First-principles data

| crystal | space group | theory | remark | enthalpy of mixing ΔH_mix with respect to pure I41/amd tin and I41/amd lead [meV/atom] |
|---|---|---|---|---|
| Sn₃Pb | I-42d | HSE06 hybrid DFT | - | 5.485 |
| SnPb₃ | I-42d | DFT (PBEsol) | doubtful: the cell and its end members may not have kept one structure | 5.970 |